Simulation summary

Si-I, gold–oxygen complex (Au_Si–O_i), charge 0, Cs symmetry, local vibrational mode: the 2nd highest of 2, mostly of atoms other than the defect's O
functional: HSE06 at r2SCAN's lattice
ω_harm (64-site cell, 1 k-point): 604 cm⁻¹

(101) surface of α-cristobalite SiO2 with 4.9 Q³ silanols/nm², band of the antisymmetric deformation of CH3 bonded to In (4 modes per cell) at the reacting site after the step O-H* + InMe3 → O-InMe2* + CH4, computational cell 1.6 nm² in area
functional: rev-vdW-DF2
remark: such values missed their lab check in r2SCAN+rVV10; the product may have lower forms
intensity-weighted mean harmonic frequency: 1401 cm⁻¹